Crystal, System, Theory, Remark, Result
"atomic N overlayer on Si-terminated TiSi2(111), Strukturbericht type C54", slab cell with a surface area of 1.36 nm², optB88-vdW//rev-vdW-DF2, not checked against measurements; the surface itself rearranges; lies above a mixture of thinner and denser layers in rev-vdW-DF2, "E_f per adsorbate at 6.6 nm⁻² (average, referenced to N2(g)) -1.31 eV; E_f per adsorbate at 8.8 nm⁻² (average, referenced to N2(g)) -1.27 eV; E_f per adsorbate at 13.2 nm⁻² (average, referenced to N2(g)) -1.27 eV; E_f per adsorbate at 15.4 nm⁻² (average, referenced to N2(g)) -1.25 eV"
CHC overlayer on tetragonal MoSi2(110) (mixed Mo/Si termination), slab cell with a surface area of 1.25 nm², r2SCAN+rVV10//rev-vdW-DF2, not checked against measurements; the surface itself rearranges, "integral formation energy per adsorbate at 5.6 nm⁻², CH4(g)/H2(g) references 3.57 eV; integral formation energy per adsorbate at 6.4 nm⁻², CH4(g)/H2(g) references 3.78 eV; integral formation energy per adsorbate at 8.8 nm⁻², CH4(g)/H2(g) references 4.13 eV"
CH3C adsorbed on Mo(110), slab cell with a surface area of 1.12 nm², rev-vdW-DF2, -, "integral formation energy per adsorbate at 8.9 nm⁻², CH4(g)/H2(g) references 1.12 eV; integral formation energy per adsorbate at 9.8 nm⁻², CH4(g)/H2(g) references 1.30 eV; integral formation energy per adsorbate at 10.7 nm⁻², CH4(g)/H2(g) references 1.47 eV"
an adlayer of CHC on Ru(0001), 1.02 nm² cell, RPBE//rev-vdW-DF2, "at best metastable in rev-vdW-DF2; a forced packing, past saturation", "integral formation energy per adsorbate at 10.8 nm⁻², CH4(g)/H2(g) references 4.24 eV"
CH3O adsorbed on Rh(211), slab cell with a surface area of 1.07 nm², rev-vdW-DF2, "the surface itself rearranges; may be far too high, as forms that rebuild the surface were set aside", "coverage-dependent average formation energy per adsorbate, θ = 14.1 nm⁻², relative to CH4, H2O and H2 in the gas phase 1.80 eV"